Calculated properties

Calculations on triclinic BrGaI2 (P-1, triclinic) (at a pressure of 4 GPa) with G0W0+BSE yield an index of refraction at 589 nm (excitons included) of 2.304. Calculations on orthorhombic BrI2PbTl (Pmmm, orthorhombic) (at a pressure of 1 GPa) with GLLB-SC yield a calculated minimum vertical band gap of 2.406 eV. Calculations on monoclinic C10H2Br2O2S2 (C2/c, monoclinic) with r2SCAN+D3(BJ) yield a calculated bandgap of 1.0 eV. With PBEsol, we obtain for orthorhombic CdMnPdTi (Pmmm, orthorhombic) (remark: doubtful) a largest Ti–ligand distance in the first coordination shell of 2.923 angstrom. Calculations on monoclinic As2Ca3La3PS3 (Cm, monoclinic) (keeping the Ca3Y3As2PS3 lattice) with ωB97X yield a calculated bandgap of 5.1 eV. Calculations on rhombohedral C2Mo2Nb (R-3m, rhombohedral) with HSE06 yield an average volume per atom of 12 Å³/atom. With HSE06, we obtain for orthorhombic Ca4F4STe (Cmmm, orthorhombic) (-1.2% uniaxial deformation along [010]) an onset of the high-absorption region (α ≥ 10/μm) of 4.056 eV, a reflectance at 589 nm of 12.67 %, an index of refraction at 589 nm of 2.105, a k (589 nm) of 0.000, an index of refraction at 193 nm of 2.366 and a k (193 nm) of 1.667. Calculations on monoclinic Hf3S4Se4W (Cm, monoclinic) (ordering with Cm symmetry, 33% of pairs unlike) with WC (remark: doubtful: it includes the strain energy of another functional's geometry) yield an energy relative to the ordered R3m structure of -30.14 meV/atom. Calculations on monoclinic Nb2O6W (C2, monoclinic) (keeping the WTi2O6 lattice) with PBEsol+DMFT yield a maximum dynamically screened moment of a d shell in the paramagnetic state of 0.276 μ_B, a maximum instantaneous local moment of a d shell of 1.476 μ_B and a mass enhancement m*/m of 1.204. Calculations on MgZr3N (Pm-3m) with HSE06 yield an average volume per atom of 18 Å³/atom. With rev-vdW-DF2, we obtain for monoclinic SSeTl (P2_1/c, monoclinic) (at a pressure of 1.5 GPa) a calculated minimum vertical band gap of 0.804 eV. With SevenNet-0 (machine-learned potential), we obtain for Mn4CrSi3 (I4/mcm) a C44 of 32.78 GPa, a Poisson's ratio (Hill) of 0.372, a longitudinal wave speed c_L in a polycrystal of 5.876 km/s, an isotropic aggregate V_S of 2.656 km/s and a Debye characteristic temperature from elastic data of 391.4 K.